Computed values

With revPBE, we obtain for the NiAl5(100) surface (space group Cmmm) (3.9-Å-thick slab) (remark: doubtful) a DOS near E_F (about ±0.2 eV) of 0.480 states/eV per atom.

With r2SCAN, we obtain for the hexagonal niobium diboride(10-11) surface (16.6-Å-thick slab) a DOS near E_F (about ±0.2 eV) of 0.266 states/eV per atom.

With PBE, we obtain for the NiAs-type SnCu(10-10) surface (14.2-Å-thick slab) (remark: doubtful) a DOS near E_F (about ±0.2 eV) of 0.389 states/eV per atom.

Calculations on Ti3WCN (space group Imm2) with r2SCAN+SOC yield a DOS near E_F (about ±0.2 eV) of 0.391 states/eV per atom.

With PBE, we obtain for Co2Cu (space group I4/mmm) a DOS near E_F (about ±0.2 eV) of 0.979 states/eV per atom, an average v_F of 3.330 10⁵ m/s, a spin polarization P close to the Fermi level of -64.13 % and a maximum local spin moment of 1.616 μ_B.

With RPBE+D3, we obtain for In2GaSb3 (space group P3m1) (remark: doubtful) a DOS near E_F (about ±0.2 eV) of 0.021 states/eV per atom.

Calculations on the (110) surface of L10 AuCu (space group P4/mmm) (8.1 Å film) with PBEsol yield a DOS near E_F (about ±0.2 eV) of 0.318 states/eV per atom.

With PBE, we obtain for the (001) surface of CrSb2 (chromium diantimonide) (space group Pnnm) (6.3-Å-thick slab) a DOS near E_F (about ±0.2 eV) of 0.543 states/eV per atom, a spin polarization P close to the Fermi level of 2.61 % and a maximum local spin moment of 3.896 μ_B.

With PBE, we obtain for a (100) slab of Pd2Au3 (approximately 8 Å thick, {211} in cubic notation) (remark: doubtful) a DOS near E_F (about ±0.2 eV) of 0.553 states/eV per atom.

With LDA, we obtain for PdPtSTe (space group R3m) a DOS near E_F (about ±0.2 eV) of 0.556 states/eV per atom and an average v_F of 6.200 10⁵ m/s.

Calculations on a (110) slab of NiZn (thickness ≈ 8 Å, Pt substituted for the outermost Zn) with BLYP (remark: doubtful) yield a DOS near E_F (about ±0.2 eV) of 1.149 states/eV per atom and a spin polarization P close to the Fermi level of -25.02 %.

With PBEsol, we obtain for the (110) surface of NiS (nickel monosulfide) (space group Fm-3m) (13.2-Å-thick slab) a DOS near E_F (about ±0.2 eV) of 0.807 states/eV per atom.

Calculations on PtNiCu2 (space group Cm) with BLYP yield a DOS near E_F (about ±0.2 eV) of 0.861 states/eV per atom, an average v_F of 2.784 10⁵ m/s and a maximum local spin moment of 0.000 μ_B.

With PBEsol, we obtain for a (010) slab of Fe2Co (~8 Å thick ({110} of the parent cubic lattice), outermost Fe replaced by Mn) a DOS near E_F (about ±0.2 eV) of 1.327 states/eV per atom, a spin polarization P close to the Fermi level of -5.94 % and a maximum local spin moment of 2.719 μ_B.

Calculations on the (110) surface of half-Heusler MgNiBi (space group F-43m) (8.9 Å film) with PBE yield a DOS near E_F (about ±0.2 eV) of 0.686 states/eV per atom.

With PBE, we obtain for the α-iron(001) surface (4.2-Å-thick slab) a DOS near E_F (about ±0.2 eV) of 1.241 states/eV per atom, a spin polarization P close to the Fermi level of -70.38 % and a maximum local spin moment of 2.930 μ_B.

Calculations on a (100) slab of SnSb (tin antimonide) (thickness ≈ 15 Å, Ge substituted for the outermost Sn) with WC (remark: doubtful) yield a DOS near E_F (about ±0.2 eV) of 0.402 states/eV per atom.

With PBEsol, we obtain for the hcp palladium(0001) surface (space group P63/mmc) (9.3-Å-thick slab) a DOS near E_F (about ±0.2 eV) of 2.385 states/eV per atom.

With rVV10, we obtain for the (10-10) surface of HfN (hafnium mononitride) (space group P63/mmc) (13.6-Å-thick slab) a DOS near E_F (about ±0.2 eV) of 0.338 states/eV per atom.

With WC, we obtain for the body-centered cubic gold(111) surface (8.4-Å-thick slab) a DOS near E_F (about ±0.2 eV) of 0.373 states/eV per atom.

Calculations on Ti2AuCu (space group P4mm) with PBEsol yield a DOS near E_F (about ±0.2 eV) of 0.556 states/eV per atom, an average v_F of 3.909 10⁵ m/s, a G_Hill of 70.22 GPa, a Young's modulus (Voigt–Reuss–Hill average) of 183.0 GPa, an elastic modulus C11 of 203.6 GPa and an elastic modulus C12 of 126.9 GPa.

With WC, we obtain for the (001) surface of CdO (cadmium(II) oxide) (space group Fm-3m) (14.1-Å-thick slab) a DOS near E_F (about ±0.2 eV) of 0.203 states/eV per atom.

With PBEsol, we obtain for the corundum vanadium(III) oxide(0001) surface (9.5-Å-thick slab) a DOS near E_F (about ±0.2 eV) of 0.606 states/eV per atom and a spin polarization P close to the Fermi level of 28.81 %.

Calculations on the (001) surface of MoSi2-type Ti2Zn (space group I4/mmm) (21.4 Å film) with r2SCAN yield a DOS near E_F (about ±0.2 eV) of 1.075 states/eV per atom.

Calculations on a freestanding sheet of SbP (antimony phosphide) (space group Aem2) (3 layers thick) with PBE+D3(BJ) (remark: doubtful) yield a DOS near E_F (about ±0.2 eV) of 0.100 states/eV per atom.

Calculations on the (10-10) surface of merenskyite (palladium ditelluride) (7.0-Å-thick slab) with PBEsol yield a DOS near E_F (about ±0.2 eV) of 0.249 states/eV per atom.

With r2SCAN, we obtain for the Pt2Mo-type VNi2(001) surface (14.8-Å-thick slab) a DOS near E_F (about ±0.2 eV) of 1.016 states/eV per atom.

With PBEsol, we obtain for Ni2GeSi (space group P21/m) a DOS near E_F (about ±0.2 eV) of 0.289 states/eV per atom.

Calculations on the (11-20) surface of FePd (iron palladium) (space group R-3m) (9.5-Å-thick slab) with PBE yield a DOS near E_F (about ±0.2 eV) of 0.895 states/eV per atom, a spin polarization P close to the Fermi level of -66.42 % and a maximum local spin moment of 3.048 μ_B.

With PBEsol, we obtain for Si3C2Ge (space group I-4m2) a DOS near E_F (about ±0.2 eV) of 0.197 states/eV per atom.

Calculations on the (0001) surface of TaGeSi (space group P3212) (13.4 Å film) with r2SCAN yield a DOS near E_F (about ±0.2 eV) of 0.597 states/eV per atom.

Calculations on the fluorite-type cobalt disilicide(111) surface (15.3-Å-thick slab) with r2SCAN yield a DOS near E_F (about ±0.2 eV) of 0.448 states/eV per atom.